{"compound": "Si(111):H (1 H per top Si)", "system": "etch step (*Si)3Si• + HCl(g) → (*Si)3SiCl + H(g) (the dangling bond taking Cl from HCl), 1.15 nm² surface cell", "method": "transition-state theory on HSE06-D3(BJ)//r²SCAN+rVV10 with a CCSD(T) cluster correction", "remark": "this method missed its lab check on barriers; semilocal DFT tends to lower or remove radicals' barriers", "log10 of the reaction rate per free site in s⁻¹ from the gas phase at 1 Torr and 25 °C": -9.0, "log10 of the reaction rate per free site in s⁻¹ from the gas phase at 1 Torr and 250 °C": -3.5, "log10 of the reaction rate per free site in s⁻¹ from the gas phase at 1 Torr and 600 °C": -0.3, "log10(k/s⁻¹) for barrier crossing from the adsorbed state at 25 °C": -1.5}
{"compound": "amorphous InGaZnO4 (a-InGaZnO4)", "system": "O atom (bonded to 2 In and 2 Zn; 3.09 Å from the defect) at an O vacancy (charge +2; the missing O was bonded to 2 In and 2 Zn; nearest metals Zn at 2.2 Å, In at 2.3 Å, In at 2.4 Å, Zn at 2.5 Å and Zn at 3.4 Å)", "method": "DFT-r2SCAN", "remark": "such values missed their lab check; a learned potential made the glass", "C_Q(¹⁷O) [MHz]": -2.92, "quadrupolar asymmetry": 0.76}